Simulation summary

With r²SCAN, we obtain for the (100) face of tetragonal TaNb$_{2}$CrN$_{2}$ in P4/nmm (7.6 Å film) (remark: doubtful) a total magnetic moment per atom of 0.12 Bohr magnetons per atom.